Q: What does rev-vdW-DF2 give for AlHCl2 adsorbed on Al/Co-terminated CoAl(110) (remark: this method missed its lab check on binding energies)?
A: The Gibbs free energy change on adsorption (harmonic) at 200 °C and 10 Pa is -1.50 eV, the Gibbs free energy change on adsorption (harmonic) at 300 °C and 10 Pa is -1.25 eV and the Gibbs free energy change on adsorption (harmonic) at 400 °C and 10 Pa is -1.01 eV.

Q: What does r2SCAN+rVV10//rev-vdW-DF2 give for adsorbed cyclo-CH2CH2CH2CH2CH2CH2 on the (211) surface of iridium (remark: the same calculation in rev-vdW-DF2 missed its lab check on binding energies)?
A: The Gibbs free energy change on adsorption (harmonic) at 200 °C and 10 Pa is 0.02 eV, the Gibbs free energy change on adsorption (harmonic) at 300 °C and 10 Pa is 0.25 eV and the Gibbs free energy change on adsorption (harmonic) at 400 °C and 10 Pa is 0.47 eV.

Task: estimate the rev-vdW-DF2 result for Hacac adsorbed on Al/Ir-terminated IrAl(110) (Hacac: acetylacetone (enol)) (remark: this method missed its lab check on binding energies).
Answer: Gibbs free energy change on adsorption (harmonic) at 200 °C and 10 Pa 0.04 eV, Gibbs free energy change on adsorption (harmonic) at 300 °C and 10 Pa 0.35 eV and Gibbs free energy change on adsorption (harmonic) at 400 °C and 10 Pa 0.66 eV

Q: What does optB88-vdW//rev-vdW-DF2 give for the CH2CHCCH adsorbate on Ru(10-11) (remark: the same calculation in rev-vdW-DF2 missed its lab check on binding energies)?
A: The Gibbs free energy change on adsorption (harmonic) at 200 °C and 10 Pa is -2.57 eV, the Gibbs free energy change on adsorption (harmonic) at 300 °C and 10 Pa is -2.27 eV and the Gibbs free energy change on adsorption (harmonic) at 400 °C and 10 Pa is -1.97 eV.